Within DFT (LDA), the (100) surface of V5Al2 (C2/m) (13.7 Å film) (remark: doubtful: it includes the strain energy of another functional's geometry) is found to have a surface energy γ of 2.62 J/m².

MgLa2Pt3Sn4 (C222) was studied in HSE03, where its density of states within about 0.4 eV of the Fermi energy equals 0.331 states/eV per atom.

A neutral Nb antisite on the Au site in cubic AuCo₄Nb (F4̄3m) (cell size N_atoms = 24) was studied in DFT (r2SCAN), where its mean radial displacement of the defect's first coordination shell (positive outward) equals 0.008 Å and its largest atomic shift in the host crystal equals 0.039 Å.

monoclinic BaClN₃(010) (P2₁/m) (film thickness 8.9 Å) was studied in HISS (remark: doubtful: it includes the strain energy of another functional's geometry), where its surface energy γ equals 0.31 J/m².

tetragonal Ga₃Ni (P4₂/mnm) was studied in DFT (r2SCAN) (remark: doubtful: it includes the strain energy of another functional's geometry), where its formation enthalpy equals -0.17 eV/atom.

monoclinic S₃SeSnZr (Cm) was studied in DFT-PBEsol, where its density of states within about 0.4 eV of the Fermi energy equals 0.202 states/eV per atom.

Within DFT-PBEsol, a neutral Sc antisite on the Ge site in monoclinic GeS₂Sc₄ (P2₁/m) (28-atom cell, chemical potentials of the pure elements) is found to have a defect formation energy of 3.45 eV.

orthorhombic Co₅IrV₆ (Immm) was studied in PET-OMat-S (machine-learned potential), where its formation enthalpy equals -0.14 eV/atom.

Within DFT-PBEsol, Au substituting for Pt (site 3 of 5) in VPt12Pd3 (P4/mmm) (2.08% Au) is found to have a density of states within about 0.4 eV of the Fermi energy of 1.332 states/eV per atom.

Within vdW-DF, a 2D form of monoclinic SeTeW (C2/m) (4 layers thick) is found to have a density of states within about 0.2 eV of the Fermi energy of 0.258 states/eV per atom.

Within DFT-PBEsol, tetragonal Ca₂MgRh₂(100) (P4/mbm) (film thickness 10.4 Å) is found to have a computed band gap E_g of 0.00 eV.

hexagonal Cu₂InMg(112̄0) (P6₃/mmc) (film thickness 10.9 Å) was studied in DFT-PBEsol (remark: doubtful), where its density of states within about 0.2 eV of the Fermi energy equals 0.416 states/eV per atom.

A Pt-on-Ni substitution in orthorhombic Ni₂Pd (Immm) (5.56% Pt substitution) was studied in DFT-PBEsol, where its cell length a equals 2.613 Å, its lattice parameter b equals 3.557 Å, its cell parameter along the c axis equals 7.811 Å, its ⟨d⟩ from the doped site to its 12 NNs equals 2.604 Å and its atomic volume change ΔΩ/Ω_0 equals 1.687 %.

A (110) thin film of Ge₄IrPt (t ≈ 8 Å, outermost Ir atoms replaced with Pd) was studied in hybrid DFT (HSE06), where its work function equals 4.83 eV.

Within hybrid DFT (HSE06), hexagonal NiRu₂Sc₃Sn₃(101̄0) (P6̄2m) (film thickness 6.4 Å) (remark: doubtful: it includes the strain energy of another functional's geometry) is found to have a surface energy γ of 1.69 J/m².

orthorhombic AgIrNi₆ (Fmmm) was studied in DFT-PBEsol, where its magnetic moment per atom equals 0.48 μB/atom.

cubic Br₆PoRb₂(111) (Fm3̄m) (film thickness 18.7 Å) was studied in hybrid DFT (HSE06), where its computed band gap E_g equals 3.43 eV.

Within r2SCAN-L, a neutral Mo-site vacancy (site 1 of 4) in trigonal Mo₄SSe₂Te₅ (P3m1) (36-atom cell, chemical potentials of the pure elements) (remark: doubtful: it includes the strain energy of another functional's geometry) is found to have a defect formation energy of 3.50 eV.

A 2D form of monoclinic Hf₃PtS₄Te₄ (P2/m) (2 layers thick) was studied in r2SCAN+D3(BJ), where its work function equals 4.99 eV.

A Eu-on-Sr substitution (next to 2 Pd and 10 Sn) in orthorhombic PdSn₃Sr₂ (Fmmm) (25% Eu substitution) was studied in AM05+U, where its density of states within about 0.4 eV of the Fermi energy equals 0.453 states/eV per atom, its spin polarization near the Fermi level equals 0.04 %, its net magnetic moment of the simulation cell (spin only) equals 7.1 μ_B and its largest atomic spin magnetic moment equals 6.766 μ_B.

Within hybrid DFT (HSE06), a neutral interstitial H atom in orthorhombic Ag₃Al₂Ga (Pmmn) (cell size N_atoms = 24) is found to have a density of states within about 0.4 eV of the Fermi energy of 0.186 states/eV per atom.

A neutral Rh-site vacancy in tetragonal CoRhTi₄ (P4/mmm) (cell size N_atoms = 24) was studied in DFT-PBEsol, where its mean radial displacement of the defect's first coordination shell (positive outward) equals -0.055 Å and its largest atomic shift in the host crystal equals 0.082 Å.

tetragonal BaInP (P4/nmm) was studied in r2SCAN+SOC, where its cell volume per atom equals 33.4 Å³ per atom.

A Hf-on-Y substitution in YAG (Al₅O₁₂Y₃) (1/12 substitution) was studied in DFT (r2SCAN), where its net magnetic moment of the simulation cell (spin only) equals 1 μ_B and its largest atomic spin magnetic moment equals 0.349 μ_B.

rhombohedral CuGePSe(112̄0) (R3m) (film thickness 17.3 Å) was studied in DFT (LDA), where its work function equals 4.87 eV.

A neutral Zr antisite on the Pd site (site 5 of 5) in tetragonal AuPd₁₄Zr (P4/mmm) (32-atom cell, chemical potentials of the pure elements) was studied in DFT (r2SCAN), where its defect formation energy equals -3.02 eV.

A neutral native O interstitial in rhombohedral Bi₂IrLiO₆ (R3) (cell size N_atoms = 30) was studied in DFT-PBEsol, where its density of states within about 0.4 eV of the Fermi energy equals 0.392 states/eV per atom.

Within B3PW91, V substituting for Al in rhombohedral BiAlO3 (R3c) (7.14% V) (remark: doubtful) is found to have a computed maximum gap around the Fermi energy of 3.182 eV.

A neutral native N interstitial in rhombohedral N₂ScY (R3m) (cell size N_atoms = 48) was studied in hybrid DFT (HSE06), where its computed electronic gap between occupied and empty levels equals 0.000 eV and its net magnetic moment of the simulation cell (spin only) equals 1 μ_B.

Within DFT-PBEsol, monoclinic Ag₄Au₂Mn₂Pd₃ (C2/m) is found to have a density ρ of 12.14 g/cc, an average nearest-neighbor distance ⟨d_NN⟩ of 2.764 Å, a cell length a of 8.807 Å, a lattice parameter b of 3.957 Å, a cell parameter along the c axis of 10.26 Å and a conventional unit cell angle β of 106.3 deg.

Within HSE06+D3(BJ), a 2D form of monoclinic ClSV (C2/m) (2 layers thick) (remark: doubtful: this k-mesh is coarse for a metal) is found to have an EA of 5.01 eV.

Within hybrid DFT (HSE06), triclinic Ag₂Au₈Cr (P1̄) (remark: not the ground state) is found to have a density of states within about 0.4 eV of the Fermi energy of 0.253 states/eV per atom, a spin polarization near the Fermi level of 6.19 % and a largest atomic spin magnetic moment of 4.138 μ_B.